Calculated properties

Calculations on Ga on C's site in C (Fd-3m) (charge 0, spin 1/2, about C3v symmetry, nucleus: C with 4 C at 1.49 to 1.56 Å, 1.49 Å from the atom with the most spin, mean of 3 alike) with r²SCAN on HSE06 geometries (remark: in a test radical the isotropic part was over 25% off the all-electron value) yield an isotropic ¹³C hyperfine coupling constant of -9.41 MHz and a dipolar ¹³C hyperfine coupling constant T (A∥ = a$_{iso}$ + 2T) of 2.81 MHz.
With PBEsol on HSE06 geometries, we obtain for the (N$_{\mathrm{C}}$–Be$_{\mathrm{Si}}$) defect complex in 4H-silicon carbide (4H polytype, charge 0, spin 1/2, on the hexagonal site of C and the hexagonal site of Si, about Cs symmetry, nucleus: C with 1 Be at 1.81 Å and 3 Si at 1.85 to 1.87 Å, 3.17 Å from the atom with the most spin, mean of 2 alike) an isotropic ¹³C hyperfine coupling constant of 8.99 MHz, a dipolar ¹³C hyperfine coupling constant T (A∥ = a$_{iso}$ + 2T) of 6.89 MHz and a spin density integrated over the atom's Voronoi cell of 0.066 electrons.